Calculated properties

formula	space group	system	method	result
InGa2As3	Imm2	+1.5% uniaxial strain along [001]	PBE	strain energy 1.152 meV per atom; tension-positive uniaxial stress 0.975 GPa
HfPdSi	Pnma	+2.25% shear strain between [001] and [010]	PBE	strain energy 2.549 meV per atom; shear stress 2.236 GPa
ordered NbAs$_{0.25}$P$_{0.75}$	#5	(001) plane strained biaxially by +0.5%	PET-OMAD-S (machine-learned potential)	strain energy 0.939 meV per atom; avg. in-plane stress (+ = tension) 1.861 GPa
RuIrCo	P3m1	-2.25% biaxial strain in the (0001) plane	SevenNet-l3i5 (machine-learned potential)	strain energy 34.42 meV per atom; avg. in-plane stress (+ = tension) -19.82 GPa